Compound & Space group & Method & Alloy formation enthalpy from the I41md parent compounds BaAgSb and BaAuSb [meV/atom] \\
\hline
barium silver gold antimonide (Ba$_{2}$AgAuSb$_{2}$) & Pc & DFT (PBEsol) & 1.120 \\